Calculated properties

## GeO2 (Pnma), (100) surface, 7.2 Å film
LDA results
electron affinity: 4.56 eV

## La₈P₃NS₃ (R3̄m, #166), chlorine substitutional on sulfur (Cl_S), 1 of 6 replaced
r2SCAN+SOC results
remark: doubtful: it includes the strain energy of another functional's geometry
substitution energy: 0.72 eV

## antiperovskite Mn4N (Pm-3m)
HSE06 results
total magnetic moment per atom: 3.02 μB per atom
experiment: saturation moment per atom 0.192 μB (0 K)

## Nb₂PtS₆ (C2/m, #12), two-dimensional (2D) nanosheet, number of layers: 1
r2SCAN+D3(BJ) results
cleaving energy: 0.44 J/m^2

## niobium
r2SCAN results
density of states N(E) averaged over approximately EF ± 0.4 eV: 1.408 states/eV per atom

## PdSi₃P₄ (I4̄2m, #121), bismuth substitutional on silicon (Bi_Si) (site 2 of 2), 1 of 12 replaced
HLE17 results
theoretical energy gap between occupied and unoccupied states: 0.000 eV

## ordered Cd₀.₇₅Zn₀.₂₅Te₀.₂₅Se₀.₇₅ (Cm, #8)
PBEsol results
volume per atom: 27.8 Å3/atom

## bismuth orthosilicate (I4̄3d, #220), cobalt substitutional on bismuth (Co_Bi), 1 of 8 replaced
LDA+U results
total magnetic moment per cell: 4 μB
largest atomic spin magnetic moment: 2.970 μB

## AgCu2Al4 (I4mm), (100) surface, 6.9 Å film
HSEsol results
theoretical electronic band gap: 0.00 eV

## Cu₉Ag₂AlNi₃ (Cm, #8)
EAM (force field) results
volume per atom: 12.9 Å3/atom

## Cu₃NiMg₂ (R3̄m, #166), neutral magnesium-site vacancy (V_Mg), 24 atoms per supercell, pure elements as reference
r2SCAN results
defect formation energy: 1.83 eV

## Sn₂In₆Au₇ (R3, #146), gallium substitutional on indium (Ga_In) (11-fold site), 1 of 12 replaced
r2SCAN results
unit-cell parameter a: 7.815 Å
unit-cell parameter c: 19.67 Å
average nearest-neighbor distance at the 11-coordinate dopant site: 3.081 Å
per-atom volume change ΔV/V0: -1.662 %